| compound | case | functional | remark | result |
|---|---|---|---|---|
| SiH3(NMe2) adsorbed on GaAs(110), with one OH on each top Ga and one H on each top As | coverage 0.74 per nm², intact | ωB97M-V//r2SCAN+rVV10 | not checked against measurements; the surface is metastable, as it has a lower form; a bond of the surface opens | ΔE_ads (negative means binding) -0.79 eV |
| MoH2(EtCp)2 adsorbed on Mo(110) precovered with 1.7 (EtCp) per nm² | slab area 1.75 × 10⁻¹⁴ cm² per cell | optB88-vdW//rev-vdW-DF2 | the same calculation in rev-vdW-DF2 missed its lab check on clean surfaces; an adsorbate's ring lies on the surface, and has nearly left its metal | binding energy to the surface (negative if bound) -3.89 eV |
| Co(CO)3(NO) adsorbed on Si-terminated CoSi2(111) precovered with 5.4 Co per nm² | 1.12 nm² cell | optB88-vdW//rev-vdW-DF2 | the same calculation in rev-vdW-DF2 missed its lab check on clean surfaces; an adsorbed state may be short-lived; it may split as it lands | binding energy to the surface (negative if bound) -2.81 eV |
| PH3 on GaN(10-10) with every surface Ga bonded to one F and every surface N bonded to one H | 1.01 intact molecules per nm² | RPBE-D3//r2SCAN+rVV10 | not checked against measurements | ΔE_ads (negative means binding) -0.38 eV |
| NF3 on hydroxylated w-ZnO(0001) with 5.6 bridge-bonded OH per nm² | 0.92 intact molecules per nm² | HSE06-D3//r2SCAN+rVV10 | not checked against measurements; the slab has an unscreened polarization field; at best metastable, as a reacted form is lower in r2SCAN+rVV10 | ΔE_ads (negative means binding) -0.18 eV |
| Ru(Me-amd)2(CO)2 adsorbed on Ru(0001) precovered with 5.0 CH3 per nm² | 1.59 nm² cell, Me-amd: N,N'-dimethylacetamidinate | r2SCAN+rVV10//rev-vdW-DF2 | the same calculation in rev-vdW-DF2 missed its lab check on clean surfaces | binding energy to the surface (negative if bound) -2.63 eV |
| CH3CH(CH3)NCHCH3/NiSi(010) (Ni/Si-terminated, axis convention b < a < c) | - | optB88-vdW//rev-vdW-DF2 | the same calculation in rev-vdW-DF2 missed its lab check | binding energy to the surface (negative if bound) -2.23 eV; formation energy taking CH4(g), NH3(g) and H2(g) as reference states 2.24 eV |
| Si3H8 on CO-covered, Si-terminated NiSi2(111) (CO coverage 7.8 nm⁻²) | slab area 1.15 × 10⁻¹⁴ cm² per cell | rev-vdW-DF2 | this method missed its lab check on clean surfaces; the surface itself rearranges; the layer rearranges into a lower form than its reference; an adsorbed state may be short-lived; the layer has a lower arrangement that the search missed; the layer is metastable | binding energy to the surface (negative if bound) -0.58 eV; ΔΔE_ads vs. clean surface (positive = weaker binding) -0.05 eV |
| single Cl atom bound to the Si-terminated tetragonal WSi2(112) slab already carrying 12.1 F adatoms per nm² | slab area 1.24 × 10⁻¹⁴ cm² per cell | r2SCAN+rVV10//rev-vdW-DF2 | the same calculation in rev-vdW-DF2 missed its lab check on clean surfaces; the surface itself rearranges; the layer rearranges into a higher form than its reference, and a lower one may exist; the layer has a lower arrangement that the search missed; the search may have missed a lower arrangement of the layer; may include a further rebuilding of the surface | binding energy to the surface (negative if bound) -3.14 eV; ΔΔE_ads vs. clean surface (positive = weaker binding) 0.79 eV |
| atomic Cl adsorbed on Si-terminated TaSi2(10-12) precovered with 9.2 Cl per nm² | 1.53 nm² cell | rev-vdW-DF2 | this method missed its lab check on clean surfaces; the surface itself rearranges; the layer rearranges into a higher form than its reference, and a lower one may exist; an adsorbed state may be short-lived; the layer has a lower arrangement that the search missed; may include a further rebuilding of the surface; the layer is metastable | binding energy to the surface (negative if bound) -2.52 eV; ΔΔE_ads vs. clean surface (positive = weaker binding) 1.10 eV |
| SiH3CH3 on Si-terminated C54 TiSi2(111) with 8.8 preadsorbed Si atoms per nm² | slab area 1.36 × 10⁻¹⁴ cm² per cell | RPBE//rev-vdW-DF2 | the same calculation in rev-vdW-DF2 missed its lab check on clean surfaces | binding energy to the surface (negative if bound) 0.18 eV |
| RhCl(CO)2 adsorbed on Rh(211) precovered with 7.5 CO per nm² | 1.07 nm² cell | rev-vdW-DF2 | this method missed its lab check on clean surfaces | binding energy to the surface (negative if bound) -3.49 eV |